Simulation summary

In3Ga3NAs5 (Pmm2) by hybrid DFT (HSE06) -> density of states within about 0.4 eV of the Fermi energy 0.024 states/eV per atom
Mo2Au (Fmmm) by rSCAN -> density of states within about 0.4 eV of the Fermi energy 0.714 states/eV per atom
Fe4CoNiB4 (C2/m) by DFT (PBEsol) -> density of states within about 0.4 eV of the Fermi energy 0.899 states/eV per atom, spin polarization around the Fermi energy -48.81 %, modulus of rigidity (Hill average) 131.2 GPa, E_VRH 337.4 GPa, ω_max(Γ) of the simulation cell 801.7 cm^-1, largest on-site spin moment 1.471 μB
BaSrN2Cl (P-1) by DFT (r2SCAN) -> density of states within about 0.4 eV of the Fermi energy 0.396 states/eV per atom, ω_max(Γ) of the simulation cell 1275 cm^-1, mixing energy relative to Sr2N2Cl and Ba2N2Cl in the C2/c structure 12.15 meV atom⁻¹